Q: What does GGA-PBEsol give for wurtzite AlN with Sc on 45.8% of the cation sites (stress-free, one quasi-random Al26Sc22N48 cell, single domain) (remark: uncertain, as one strain is very soft; functionals disagree widely)?
A: The piezoelectric modulus d33 is 240.8 pm/V.

Task: estimate the r²SCAN result for the (31-41) twin boundary in zirconium with the hexagonal close-packed structure (remark: not checked against measurements).
Answer: ideal brittle fracture energy of the perfect lattice on the GB planes 3.60 J m-2

Q: What does r2SCAN+rVV10 give for Te(SiMe3)2 adsorbed on α-cristobalite SiO2(101) with 4.9 single silanols per nm² (coverage 0.61 per nm², intact)?
A: The smallest interatomic distance between non-bonded adsorbate Te and surface H atoms is 2.65 Å and the largest change in d(Si–Te) from the free to the adsorbed molecule is 0.019 Å.

Task: estimate the r2SCAN+rVV10 result for the reaction OH* + EtOH → OEt* + H2O (EtOH = ethanol) on amorphous TiO2 with 4.1 OH/nm² (slab cell with a surface area of 1.46 nm²) (remark: this method missed its lab check on barriers; a lower path may exist; one patch of a glass that a learned potential made; the saddle may be that of another motion).
Answer: ΔE‡ (from the adsorbed state) 0.64 eV and transition-state energy referenced to the reactants at infinite separation -0.60 eV